r²SCAN gives a neutral copper antisite on the gallium site in Cu2GaAlO4 in Pmma (32-atom cell) a mean outward shift of the defect site's first shell of neighbours of 0.028 Å and a largest shift of a host atom of 0.035 Å. r²SCAN predicts that Sb substituting for Co (next to 3 B) in Co23B6 in Fm-3m (1 in 23) has a lattice constant a of 10.50 Å, a mean distance from the doped site to its 3 nearest neighbours of 2.354 Å and a change in volume per atom of 4.060 %.